{"formula": "monoclinic BaMnSO", "sg": "No. 11", "case": "+2% biaxial strain in the (010) plane", "xc": "N12-SX", "calculated E_gap [eV]": 2.78}
{"formula": "orthorhombic HfTaB4", "sg": "No. 71", "xc": "r2SCAN+D3(BJ)-ATM+SOC", "calculated E_gap [eV]": 0.00}
{"formula": "cubic In3TaS4", "sg": "No. 217", "xc": "DD-RSH-CAM", "calculated E_gap [eV]": 2.75}
{"formula": "hexagonal LaPtGe", "sg": "No. 194", "xc": "hybrid DFT (HSE06)", "calculated E_gap [eV]": 0.00, "experiment": "LaPtGe (tI12 (LaPtSi type), I41md): band gap 0 eV (a metal, no gap)"}
{"formula": "triclinic CsYIn2I4Br2", "sg": "No. 1", "case": "+2% uniaxial strain along [001]", "xc": "GW (G₀W₀@r2SCAN)", "calculated E_gap [eV]": 3.89}
{"formula": "tetragonal Fe2Pt3", "sg": "No. 139", "case": "on the lattice of Fe2Ni3", "xc": "DFT (r2SCAN)", "calculated E_gap [eV]": 0.00}
{"formula": "monoclinic SnCl3", "sg": "No. 12", "xc": "HSEsol", "calculated E_gap [eV]": 3.74}
{"formula": "monoclinic Pt4PdAu", "sg": "No. 10", "xc": "optB88-vdW", "calculated E_gap [eV]": 0.00}
{"formula": "CF4 phase II", "xc": "rVV10", "calculated E_gap [eV]": 9.01}
{"formula": "Mg2Hg2ZnSe5", "sg": "R3m", "xc": "DD-r2SCANH", "calculated E_gap [eV]": 1.43}
{"formula": "rhombohedral HgCd4SeTe4", "sg": "No. 160", "case": "-0.75% biaxial strain in the (0001) plane", "xc": "hybrid DFT (HSE06)", "calculated E_gap [eV]": 0.77}
{"formula": "Fr2Ag3I2Br3", "sg": "C2/m", "xc": "GAM", "calculated E_gap [eV]": 2.32}